First-principles data

According to PBEsol+DMFT, the neutral V_Ba defect in monoclinic Ba₂CuSi₂O₇ (24-atom simulation cell) has a maximum dynamically screened moment of a d shell in the paramagnetic state of 0.038 Bohr magnetons and a maximum instantaneous local moment of a d shell of 0.838 Bohr magnetons. At the DFT (PBEsol) level, a neutral Te vacancy in Pb2SeTe (space group Pmm2) (32-atom cell, from the pure elements) shows an E_form of 1.9 eV. According to hybrid DFT (HSE06), a slab cut parallel to the (100) plane of RuIn₃ (approximately 7 Å thick, with Ga on the outermost In sites) (remark: doubtful: this k-mesh is coarse for a metal) has a vacuum work function of 3.9 eV. According to TASK, monoclinic ZrSnS₄ (space group P2₁/m) has a directional harmonic mean hole mass ⟨1/m_h*⟩⁻¹ of 1.095 m0. According to hybrid DFT (HSE06), the Ga_In defect in orthorhombic ScPtIn₂ (space group Cmcm) (1 out of 16) has a ΔE_sub of -0.3 eV. According to DFT (PBEsol), the (001) tetragonal ZrCo₄P₂ surface (space group P4₂/mnm) (film thickness 7.0 Å) has a magnetic moment of 0.4 μB per atom. According to hybrid DFT (HSE06), the Mn_Hf defect in monoclinic Hf₂Ni₃Cu₄ (space group C2/m) (1 out of 8) (remark: doubtful: it includes the strain energy of another functional's geometry) has a ΔE_sub of 1.0 eV. According to hybrid DFT (HSE06), In substituting for Si in PtNiSi (space group P4/nmm) (1 in 8) has an electronic DOS in a window of about ±0.4 eV centered on the Fermi energy of 0.105 states/eV per atom.